First-principles data

| Compound | Symmetry | Method | Result | measured |
|---|---|---|---|---|
| bismuth trichloride | R3̄, rhombohedral | HSE06+D3 | computed minimum vertical gap between the valence and conduction bands 4.13 eV; ρ 4.32 g/cm³; E_compound − E_competing phases 25 meV per atom | BiCl3 (Pna21): density = 4.75 g/cm³ (given as specific gravity) |
| Ba₂HgWO₆ | I4/m, tetragonal | HSE06 hybrid DFT | computed minimum vertical gap between the valence and conduction bands 3.78 eV; ρ 8.38 g/cm³; E_compound − E_competing phases 79 meV per atom | - |
| TaNbCl₂F₆ | C2, monoclinic | r2SCAN+rVV10 | computed minimum vertical gap between the valence and conduction bands 1.81 eV | - |
| Na₂AgCd₂O₂F₃ | P4/nmm, tetragonal | HSE06 hybrid DFT | computed minimum vertical gap between the valence and conduction bands 2.81 eV | - |
| RbScCr4Te8 | C2/m | r2SCAN meta-GGA | computed minimum vertical gap between the valence and conduction bands 0.39 eV | - |
| AgBrCl8 | Pccm | DFT (PBE) | computed minimum vertical gap between the valence and conduction bands 1.98 eV | - |
| strontium thioaluminate | Fdd2, orthorhombic | HSE06 hybrid DFT | computed minimum vertical gap between the valence and conduction bands 4.35 eV | - |
| RbLi₂I₃ | P4̄m2, tetragonal | HSE06 hybrid DFT | computed minimum vertical gap between the valence and conduction bands 5.03 eV | - |
| KTi₂F₇ | Amm2, orthorhombic | r2SCAN+U | computed minimum vertical gap between the valence and conduction bands 1.37 eV | - |
| Na₂Ge₃P₃ | C2/m, monoclinic | HSE06 hybrid DFT | computed minimum vertical gap between the valence and conduction bands 2.07 eV | - |
| Pd₂BrCl₃ | P1̄, triclinic | HSE06 hybrid DFT | computed minimum vertical gap between the valence and conduction bands 2.27 eV | - |
| silver bismuth ditelluride | Fd3̄m, cubic | HSE06 hybrid DFT | computed minimum vertical gap between the valence and conduction bands 1.18 eV | AgBiTe2 (rocksalt (B1), Fm-3m): band gap = 0.3 eV |
| potassium tetrafluoroferrate(III) | P2₁/c, monoclinic | HSE06 hybrid DFT | computed minimum vertical gap between the valence and conduction bands 4.86 eV | - |
| CuTaF₆ | I4/m, tetragonal | HSE06 hybrid DFT | computed minimum vertical gap between the valence and conduction bands 2.87 eV | - |
| ThRhAs | F4̄3m, cubic | HSE06 hybrid DFT | computed minimum vertical gap between the valence and conduction bands 1.27 eV | - |
| KAgPdF₆ | F4̄3m, cubic | HSE06 hybrid DFT | computed minimum vertical gap between the valence and conduction bands 3.77 eV | - |